Simulation summary

Compound  Space group  System  Method  Work function [eV]
Fe4Ru3Pd  P-6m2  (11-20) surface  DFT-r2SCAN  4.29
CoPd5ZnS2  I-4m2  (116) surface  DFT-r2SCAN  4.99
(101) Co4Pt surface  I4/m  -  DFT-r2SCAN  4.31
SrCuN  P42/mmc  (102) surface  DFT-r2SCAN  3.28
(331) Hf2MnIr surface  Fm-3m  no spin  DFT-r2SCAN  3.96
(001) NaMnC surface  P4/nmm  -  DFT-r2SCAN  2.61
(110) Mn2CoZn surface  P42/mnm  -  DFT-r2SCAN  3.95
(10-11) MnNi3Al4 surface  R-3m  -  DFT-r2SCAN  4.00
(001) LiPt2Al surface  P4/mmm  -  DFT-r2SCAN  3.44
(112) Mn2Pd4As surface  P-4m2  -  DFT-r2SCAN  4.65
(122) TcNi2B2 surface  Pmmm  no spin  DFT-r2SCAN  5.02
(111) FeNi surface  Pmma  -  DFT-r2SCAN  4.67